Computed values

HISS gives CrB-type SrSi (space group Cmcm, orthorhombic) a D(E) averaged from about 0.2 eV below to about 0.2 eV above E_F of 0.220 states/eV per atom.
DFT-PBEsol gives tetragonal WRuNi2 (space group I-4m2, tetragonal) a K_0 of 294 GPa.
PET-OMat-S (machine-learned potential) predicts that monoclinic Rh10SnPb (space group C2/m, monoclinic) (+1% uniaxial strain along [100]) (remark: without LO-TO splitting) has a highest-frequency Γ mode without LO–TO splitting of 212 1/cm.
DFT-r2SCAN gives hexagonal Pd5Mg (space group P-62m, hexagonal) (remark: doubtful) a D(E) averaged from about 0.2 eV below to about 0.2 eV above E_F of 1.116 states/eV per atom.
r2SCAN+rVV10 predicts that cubic Co2Si (space group Fm-3m, cubic) (+1% biaxial strain in the (001) plane) (remark: doubtful) has a net magnetization of 0.3 Bohr magnetons per atom.
DFT-PBEsol gives rhombohedral Pd3WSe5 (space group R3, rhombohedral) a D_calc of 9.060 g/cc, a mean nearest-neighbor separation of 2.476 Å, a cell parameter a of 6.575 Å, a lattice parameter c of 13.19 Å and an average nearest-neighbor distance at the 3-coordinate W site of 2.402 Å.
DFT-r2SCAN gives ZrTiMo (space group P3m1) (remark: without LO-TO splitting) a highest-frequency Γ mode without LO–TO splitting of 215 1/cm.
DFT-r2SCAN predicts that tetragonal Rb (space group I4/mmm, tetragonal) (remark: doubtful) has a cell parameter a of 5.788 Å.
DFT-PBEsol gives hexagonal Mg2ZrZn6 (space group P6/mmm, hexagonal) a second-order elastic constant C33 of 110.3 GPa, a second-order elastic constant C44 of 28.04 GPa, a Hill-averaged Poisson ratio of 0.297, a polycrystalline longitudinal elastic wave velocity v_l of 4.663 km s⁻¹, a transverse acoustic velocity v_T in polycrystalline form of 2.507 km s⁻¹ and an elastic Debye temperature θ_D of 328.6 K.
r2SCAN+D3(BJ) gives monoclinic Mg2V2IBr7 (space group Cm, monoclinic) (remark: not the ground state) a maximum site-projected spin moment of 2.699 Bohr magnetons.
DFT (LDA) predicts that orthorhombic ordered Cd0.5Hg0.5Te (space group Pmc21, orthorhombic) has a cell volume per atom of 33 Å^3/atom.
r2SCAN+D3(BJ) predicts that monoclinic BSF (space group P21/m, monoclinic) (remark: without LO-TO splitting) has a highest-frequency Γ mode without LO–TO splitting of 1269 1/cm.